| crystal | case | functional | remark | EB(Ga 2p3/2) − EB(substrate Ga 2p3/2) [eV] | Ga 2p3/2 CLS in the initial-state approximation, relative to the substrate peak [eV] | relaxation contribution to the Ga 2p3/2 chemical shift with respect to the substrate peak [eV] |
|---|---|---|---|---|---|---|
| amorphous InGaZnO4 with 6.9 OH per nm² | surface Ga atom (bonded to 4 O; 1.7 Å below the adsorbate-free surface's top heavy atom; one of 2 alike) beside the adsorbed product of the step O-H* + O-Mg(C5H5)* → (O)2Mg* + CpH (earlier: MgCp2 binds at O-H and loses Cp as CpH), coverage 0.86 per nm² | r2SCAN ΔSCF on r2SCAN+rVV10 geometries | its lab check passed, but had no case like this; one small patch, and a learned potential made the glass; the surface is metastable, as it has a lower form; the product may have lower forms | -0.13 | -0.40 | 0.27 |